The (100) facet of BiCoO(AsO$_4$) in P-1, no. 2 (BiO termination above O, from the bulk band edges) was studied in r2SCAN+U, where its conduction band minimum below the vacuum level equals 2.30 eV.
The (100) facet of Al$_2$V$_4$O$_9$ in C2/c, no. 15 (O termination above V$_2$O$_2$, from the bulk band edges) was studied in r2SCAN+U, where its conduction band minimum below the vacuum level equals 4.58 eV.
Within hybrid DFT (HSE06), the (01-12) facet of Sr$_2$YSbO$_6$ in R-3, no. 148 (2 O termination above YSb, from the bulk band edges) is found to have a conduction band minimum below the vacuum level of 0.64 eV.
Within r2SCAN+rVV10, the (01-18) facet of HgCdSeS in R3m, no. 160 (HgSe (out of HgCdSeS) termination above HgCdSeS, from the bulk band edges) is found to have a conduction band minimum below the vacuum level of 5.61 eV.